{"formula": "ordered Sn₀.₁₂₅Ge₀.₈₇₅Se₀.₈₇₅Te₀.₁₂₅", "sg": "Pmm2, #25", "case": "neutral missing Se atom (VSe) (site 3 of 5), 32 atoms/cell", "xc": "HSE", "calculated largest gap near E_F [eV]": 0.229, "total magnetic moment per cell [μ_B]": 0.000, "largest local spin magnetic moment μ_spin [μ_B]": 0.000}
{"formula": "ferroelectric lithium niobate", "case": "Cd atom occupying a Nb lattice site (CdNb), 1/8 substitution", "experimental value": "undoped LiNbO3 (trigonal, R3c): band gap = 4.0 eV", "xc": "r²SCAN", "remark": "doubtful", "calculated largest gap near E_F [eV]": 2.428}
{"formula": "Zn₅CdO₆", "sg": "Pm, #6", "case": "Mn atom occupying a Zn lattice site (MnZn) (site 4 of 5), 1/10 substitution", "xc": "M08-HX", "remark": "doubtful", "calculated largest gap near E_F [eV]": 4.077, "calculated gap between the highest occupied and lowest unoccupied levels [eV]": 4.077}
{"formula": "CuInCl4", "sg": "I-4", "xc": "WC", "calculated largest gap near E_F [eV]": 1.173, "calculated gap between the highest occupied and lowest unoccupied levels [eV]": 1.173}